| Formula | Symmetry | Case | Method | Remark | Result |
|---|---|---|---|---|---|
| bare InP(110) | - | recoil ejection of P from the surface, kick along the outward normal to the P atom, which has 3 P-In bonds to the surface and lies 0.01 Å below the highest atom, 1.47 nm² cell at 0 K | r2SCAN molecular dynamics | not checked against measurements | threshold recoil energy Eth 6.45 eV; ratio of threshold recoil energy to frozen-atom removal energy 1.19 |
| beta-Ga2O3 | - | point defect Pd_Ga, charge 0, spin 1/2, on the Ga site with 6 O at a mean 2.00 Å, about C1 symmetry, nucleus: O with 3 Ga at 1.88 to 2.13 Å and 1 Pd at 2.00 Å, 2.0 Å from the atom with the most spin | r2SCAN on HSE06 geometries | - | atomic spin population (Voronoi partitioning) 0.007 electrons |
| bare monoclinic-phase ZrO2 (-111) substrate | - | Cl atom (bonded to Ta, and to Zr of the surface; one of 2 alike) of intact adsorbed TaCl5, adsorbate coverage of 0.75 per nm² | PBEsol ΔSCF on r2SCAN+rVV10 geometries | not checked against measurements | Cl 2p3/2 CLS relative to gas-phase TaCl5 (Cl bonded to Ta, averaged over 5 atoms) -2.09 eV |
| amorphous SiO2 with a surface OH concentration of 4.1 × 10¹⁴ cm⁻² | - | etch step (*O)2Si(OH)2 + HF(g) + HF(g) → (*O)2SiF(OH) + HF(g) + H2O(g) (HF replacing OH, with a second HF as the proton's relay), initial d(Si–O) = 1.60, 1.63, 1.64, 1.64 Å at one Si site, 1.45 nm² supercell | RPBE//r2SCAN+rVV10 | not checked against measurements; one patch of a glass that a learned potential made; one site of one small amorphous model; the surface is metastable, as it has a lower form | E_coads of both molecules before reaction (negative if bound) -0.76 eV; energy change of reaction, separated reactants to products after desorption -0.08 eV; reaction energy from the separated reactants to the separated products, at the best site found -0.41 eV; ΔE from separated reactants to adsorbed products, prior to desorption -0.46 eV; desorption energy of the two gaseous products together 0.37 eV |
| TiAlN2 | I41/amd | interstitial I, another low site, I takes a site of N and pushes that atom out, I next to 3 Al and 3 Ti and 11 N, host N displaced off the lattice sites, 0.10 Å from the nearest ideal N site | r²SCAN | - | QTAIM atomic charge q(I) -0.83 e; QTAIM atomic basin volume of I 20.4 Å3 |
| Al | Fm-3m | adsorbed atomic O on the (111) surface, unreconstructed, with the B step (close-packed, with a triangular microfacet), on the vicinal (332) surface with terraces 13.1 Å wide, one O per 8.5 Å of step, with O at the step, in an hcp hollow, bonded to 2 Al of the terrace and 1 Al of the step's edge | GGA-PBEsol | not checked against measurements; on a coarse k-mesh; may be a saddle | energy above the most favorable binding site at the step 0.21 eV |
| Hf0.5Zr0.5O2, tetragonal, S.G. P42/nmc, cation sites 6.25% Sr and 6.25% W | - | fully relaxed, single Hf14Zr14Sr2W2O64 SQS | r2SCAN+rVV10 | the tetragonal cell is distorted, and is tetragonal only on average | crystal density 8.110 g/cc; effective polar phonon frequency 216 cm⁻¹ |
| rutile (TiO2) | - | point defect Ir_Ti, charge -1, atom: O with 2 Ti at 1.93 Å and 1 Ir at 2.00 Å, 2.0 Å from the defect | PBEsol ΔSCF on r2SCAN geometries | such values missed their lab check | ΔBE(O 1s) vs. defect-free bulk 0.42 eV |
| β-Si3N4(0001) terminated with 6.0 NH2 and 6.0 NH groups per nm² | - | reaction Si-N-H* + WF6 → Si-N-WF5* + HF (next cycle's ligand exchange; following N-H* + SiCl4 → N-SiCl3* + HCl and then N-SiCl3* + NH3 → N-SiCl2(NH2)* + HCl and then N-SiCl2(NH2)* + NH3 → N-SiCl(NH2)2* + HCl and then N-SiCl(NH2)2* + NH3 → N-Si(NH2)3* + HCl; the grafted Si is bonded to one NH of the surface), calculated in a cell of 1.50 square nanometers | r2SCAN+rVV10 | this method missed its lab check on barriers | activation energy from the adsorbed state 1.18 eV; barrier height measured from the separated reactants -0.03 eV; transition-state energy relative to the adsorbed products 0.47 eV; overall energy barrier including desorption (largest rise from any state to a subsequent one) 1.24 eV |
| monoclinic HfO2 | - | Sc_Hf–Sn_Hf center, charge 0, spin 1/2, about C1 symmetry, nucleus: Hf with 7 O at 2.04 to 2.23 Å, 2.23 Å from the atom with the most spin | HSE | the isotropic part lacks core polarization | isotropic component of the ¹⁷⁷Hf hyperfine tensor -14.5 MHz; dipolar ¹⁷⁷Hf hyperfine coupling constant T (A∥ = a_iso + 2T) -0.68 MHz |
| clean NiSi(010) slab (Miller indices referred to the Pnma cell with b shortest) | - | C atom (bonded to H and 2 C, and to Si of the surface) of intact adsorbed Ru(EtCp)2, adsorbate coverage of 0.44 per nm² | PBEsol ΔSCF on r2SCAN+rVV10 geometries | its lab check passed, but had no case like this; the thin slab distorts; the surface is metastable, as it has a lower form; partly dissociated, with a bond stretched by over 18% | C 1s core-level binding energy relative to EF (calibrated against one experimental peak) 284.27 eV |
| amorphous mixed oxide of indium, gallium and zinc in the atomic proportions 2:1:3 | - | O atom (neighbours Ga at 1.85 Å (which has 4 O), Zn at 1.93 Å (4 O), Zn at 1.98 Å (4 O); 2.48 Å from the defect) at an O vacancy holding one H (charge -1; as H on metal; the missing O was bonded to 2 In and 1 Ga; nearest metals In at 1.9 Å, Ga at 1.9 Å, In at 2.4 Å, Zn at 2.6 Å and Zn at 3.3 Å) | HSE06 on r2SCAN geometries | such values missed their lab check; a learned potential made the glass; it may ionize in a larger cell; metals trap two of the electrons, and in HSE06 such forms are almost never as stable as charge +1 | electric quadrupole coupling constant C_Q of the O-17 nucleus 4.93 MHz; electric field gradient asymmetry parameter 0.75 |
| reaction Ru(CH2CHCHCH2)(PhEt)* → Ru(CH2CHCHCH)(PhEt)* + H* on Ru(0001) precovered with 5.0 O per nm² | - | 1.59 nm² cell, PhEt: ethylbenzene | r2SCAN+rVV10//rev-vdW-DF2 | the same calculation in rev-vdW-DF2 missed its lab check on clean surfaces' barriers; a pose with a barely broken bond is lower; an adsorbed state may be short-lived | activation energy from the adsorbed reactant 0.70 eV |
| reaction Ni(CH2CHCH2)(Cp)* → Ni(Cp)* + CH2CHCH2* on Si-terminated NiSi2(111) precovered with 2.6 N(CH3)2 per nm² | - | 1.15 nm² of surface per periodic cell | RPBE//rev-vdW-DF2 | - | saddle-point energy with respect to the gaseous reactant 1.10 eV; transition-state destabilisation relative to the clean surface, both energies referenced to the gas (positive = less stable) 1.29 eV |
| Mn diffusion along the Σ9 (111)/(-1-15)[1-10] asymmetric tilt grain boundary in fcc Cu | - | - | r²SCAN | this method missed its lab check; metastable, as the host can rebuild around the defect; may depend on the cell's width | migration energy of the Mn interstitial or interstitialcy along [1-10] 0.92 eV; migration energy of the Mn interstitial or interstitialcy along [11-2] 1.97 eV |
| diamond cubic Si | Fd-3m, no. 227 | Pt_Si–F_i center, lowest-energy structure taken separately for each charge | HSE | - | ε(+1/0) − E_VBM at ΔV/V = +1.5% (hydrostatic) 0.652 eV; ε(+1/0) − E_VBM at +2% (001) biaxial strain, lowest-energy orientation 0.338 eV; CTL (+1/0) from the valence band edge at +1% strain, [110] uniaxial loading, most favourable orientation 0.598 eV |
| SiH3SiHSiH3–H bond-breaking step Si3H8* → SiH3SiHSiH3* + H* on Si-terminated NbSi2(10-12) with 7.8 CH3O nm⁻² preadsorbed | - | 1.53 nm² of surface per periodic cell | RPBE//rev-vdW-DF2 | not checked against measurements; the surface itself rearranges; an adsorbed state may be short-lived; it may split as it lands; the layer rearranges into a higher form than its reference, and a lower one may exist | reaction energy with each species adsorbed separately 2.20 eV |
| substitutional Cl on the O site in amorphous In-Ga-O (In:Ga = 1:5) | - | at EF = E_CBM, against ½Cl2 and ½O2 | DD-PBE0 | a learned potential made the glass; not checked against measurements | site-to-site standard deviation of the formation energy in charge state +1 0.54 eV |
| polar Pca2₁ phase of Hf0.5Zr0.5O2 with 12.5 cat.% Y and F on 6.25% of anion sites | - | zero stress, one Hf14Zr14Y4O60F4 SQS supercell, coherent switching, oxygen moving across the cation planes, Pbcm pathway | LDA | not checked against measurements | energy barrier to polarisation reversal, ΔEb 144.9 meV per formula unit; reaction energy of polarization switching, E_final − E_initial, without dopant rearrangement 6.6 meV per formula unit; spontaneous polarisation along c, taken as half the switched charge 64.1 μC/cm2 |
| encounter complex in the gas-phase protolytic reaction of Al(CH3)(OH)2 with H2O yielding Al(OH)3 and CH4 | - | calculated as a singlet | ωB97M-V//ωB97X-D3(BJ) | not checked against measurements | H_rel (298 K, separated reactants as zero) -79.4 kJ mol⁻¹ |
| CH2-bridged OSG (SiCOH) with CH2 at 25% of the bridging sites (modeled as Si32C16O48H32) | - | reaction Si-O + H2S → Si-SH + H-O of one molecule with one Si-O bond, mean of representative bonds, n = 3 | r2SCAN+rVV10 | this method missed its lab check on reaction energies; the glass is a bond-switching model; at some sites the attacked bond doesn't fully break | reaction energy relative to the gas-phase molecule and the pristine glass (negative = exothermic) 1.69 eV |
| reaction HI* → H* + I* on Ir(111) precovered with 3.1 acac per nm² | - | 1.61 nm² cell, acac: acetylacetonate | rev-vdW-DF2 | the layer has a lower arrangement that the search missed; the barrier may be far too high, as the path may not begin at the reactant's lowest pose; the layer rearranges into a higher form than its reference, and a lower one may exist; the search may have missed a lower arrangement of the layer; the saddle is mainly another motion than the bond's breaking | length of the breaking I-H bond in the transition state 1.65 angstrom; transition-state imaginary-mode wavenumber with immobile slab atoms, sign dropped 253 cm⁻¹; Q_ads^TS (Bader, net) 0.16 e; zero-point energy correction to the forward activation energy -0.01 eV |
| amorphous In-Ga-Zn oxide (In:Ga:Zn = 1:3:6) | - | O atom (of a hydroxyl; neighbours Zn at 1.97 Å (which has 4 O), Zn at 2.07 Å (4 O), In at 2.34 Å (6 O); H at 0.993 Å; 0.99 Å from the defect) at interstitial H (charge +1; as a hydroxyl; nearest metals Zn at 2.3 Å, Zn at 2.4 Å, Zn at 2.5 Å, Zn at 2.6 Å and In at 2.8 Å), 1 eV broadening, energy scale calibrated to ZnO's measured peak | r2SCAN with half a core hole | not checked against measurements; a learned potential made the glass; includes a lasting rearrangement of the glass | O K-edge absorption cross section at the 1st of 4 peaks 0.90 Mb; O K-edge XAS intensity at the top of peak 2 of 4 (as a cross section) 1.34 Mb; O K-edge absorption cross section at the 3rd of 4 peaks 0.63 Mb; photoabsorption cross-section σ at O K-edge peak 4 of 4 0.51 Mb |
| wurtzite AlN | P63mc | Zn on Al's site next to interstitial H, charge +1, spin 1/2, about Cs symmetry, nucleus: N with 4 Al at 1.89 to 1.91 Å, 2.98 Å from the atom with the most spin, mean of 2 alike | r2SCAN on HSE06 geometries | in a test radical the isotropic part was over 25% off the all-electron value | ¹⁴N Fermi contact hyperfine constant 2.79 MHz; ¹⁴N dipolar HFCC A_dip (A∥ = A_iso + 2A_dip) 2.73 MHz |
| thermal ALD of TiAl on Al-terminated γ-TiAl(110) from Ti(CH3)Cl3, then Al(CH3CH(CH2)CH3)3 | - | doses: 10 Pa for 2 s then 100 Pa for 10 s, with 5 s purges | a mean-field microkinetic model on RPBE//rev-vdW-DF2 (worse than guessing on published processes) | this model missed its lab check; growth from the precursor alone may be false; the model has no sink for the precursor's carbon, so any that stays limits growth; saturation is unsure, as dense layers rebuild the surface; no growth of TiAl, with solid TiC favoured; that may be false, as this functional puts deposition too far uphill; not yet steady | net areal density of Al atoms added per cycle at 100 °C 0.00 atoms/nm²; net areal density of Ti atoms added per cycle at 100 °C 0.015 atoms/nm² |
| hydroxylated α-Al2O3(0001), with 15.3 bridging OH per nm² | - | reaction O-TiCl3* + H2O → O-TiCl2(OH)* + HCl (co-reactant's ligand exchange; following O-H* + TiCl4 → O-TiCl3* + HCl; the grafted Ti is bonded to one O and two OH of the surface), 1.37 nm² cell | r2SCAN+rVV10 | - | final-state Ti–O bond length (new bond) 1.83 angstrom |
| In-Zn-O in the amorphous phase (In:Zn at. ratio 5:1) | - | O atom (neighbours In at 2.14 Å (which has 6 O), In at 2.16 Å (5 O), In at 2.16 Å (6 O), In at 2.32 Å (6 O)), melt-quench model no. 1, without defects, 1 eV smearing, energy calibration from the experimental ZnO peak position | LAK with a full core hole on r2SCAN geometries | such values missed their lab check; a learned potential made the glass | O K-edge onset energy (σ = 0.25 Mb) 531.43 eV; center of gravity of the O K-edge absorption from 528 to 548 eV 538.25 eV; O K-edge XAS peak position (1st of 4 peaks) 533.3 eV; O K-edge absorption peak energy (2nd of 4 peaks) 536.9 eV; hν at O K-edge XAS peak 3 of 4 539.0 eV; O K-edge NEXAFS peak position (4th of 4) 544.1 eV |
| In diffusion in bulk fcc Rh | - | - | RPBE | the same calculation in r2SCAN missed its lab check | vacancy-mediated migration barrier of substitutional In on Rh sites, as an In–vacancy pair 1.74 eV |
| the gas-phase reaction InMe2(CF3) → InMe(CF3) + Me | - | - | a collision-limit estimate on r2SCAN-D4//PBE0-D3(BJ) | not checked against measurements | upper-bound log10 k(p→∞) at 200 °C, with k in s⁻¹ -8.4; upper-bound log10 k(p→∞) at 300 °C, with k in s⁻¹ -3.7; upper-bound log10 k(p→∞) at 400 °C, with k in s⁻¹ -0.5 |
| Ga-Zn-O in the amorphous phase (Ga:Zn at. ratio 2:1) | - | O atom (bonded to 3 Ga; 3.17 Å from the defect) at interstitial H (charge -1; as a hydroxyl; nearest metals Ga at 2.4 Å, Zn at 2.4 Å, Zn at 2.5 Å, Ga at 3.0 Å and Ga at 3.4 Å) | HSE06 on r2SCAN geometries | such values missed their lab check; a learned potential made the glass; metals trap two of the electrons; includes a lasting rearrangement of the glass | electric quadrupole coupling constant C_Q of the O-17 nucleus 5.28 MHz |
| Pd2 Si1 | P-62m, no. 189 | point defect In_i | optB86b-vdW on r2SCAN geometries | not checked against measurements | heat of solution of In from bulk indium 0.61 eV |
| amorphous mixed oxide of indium, gallium and zinc in the atomic proportions 2:3:1 | - | O atom (neighbours Ga at 1.87 Å (which has 4 O), Ga at 1.94 Å (5 O), In at 2.29 Å (6 O)), melt-quench model no. 5, without defects, 1 eV smearing, energy calibration from the experimental ZnO peak position | r2SCAN with half a core hole | such values missed their lab check; a learned potential made the glass | O K-edge onset energy (σ = 0.25 Mb) 532.06 eV; center of gravity of the O K-edge absorption from 528 to 548 eV 538.68 eV; O K-edge XAS peak position (1st of 4 peaks) 534.0 eV; O K-edge absorption peak energy (2nd of 4 peaks) 536.8 eV; hν at O K-edge XAS peak 3 of 4 539.9 eV; O K-edge NEXAFS peak position (4th of 4) 543.9 eV |